Formula	Method	Remark	Reaction enthalpy at 298 K [eV]
formation of solid molybdenum from MoF5(g) and 5/3 (CH3)3CNH2(g) with evolution of 5/3 CH3C(CH2)CH3(g), 5/6 N2(g) and 5 HF(g)	CCSD(T) with measured sublimation enthalpies	-	0.75
reaction Ni(CO)4(g) + SiH3N(CH3)2(g) → NiSi(s) + CH3NCH2(g) + 4 CO(g) + 2 H2(g)	ωB97M-V with measured sublimation enthalpies and rev-vdW-DF2's formation energy of the solid	this method missed its lab check	1.00
rhodium deposition via Rh(CH2CHCH2)3(g) + 51/2 O3(g) → Rh(s) + 9 CO2(g) + 51/2 O2(g) + 15/2 H2O(g)	ωB97M(2) with measured sublimation enthalpies	the same calculation in ωB97M-V missed its lab check	-104.07
reaction MoO2Cl2(gas) + 5 SiH2Cl2(gas) ⟶ MoSi2(solid) + 3 SiCl2(gas) + 6 HCl(gas) + 2 H2O(gas)	ωB97M-V with measured sublimation enthalpies and rev-vdW-DF2's formation energy of the solid	this method missed its lab check	4.64